Compound	Symmetry	System	Method	Density of states within about 0.2 eV of the Fermi level [states/eV per atom]
B2NAs	P3m1	-	GGA-PBE	0.027
hexagonal SnMoSe4	P-6m2	+2.25% biaxial strain in the (0001) plane	rev-vdW-DF2	0.302